Computed values

* gas-phase dissociation tBuNH2 → NHtBu + H, parent molecule: tert-butylamine: r2SCAN-D4//ωB97X-D3(BJ) (remark: not checked against measurements) bond cleavage energy at 0 K 4.04 eV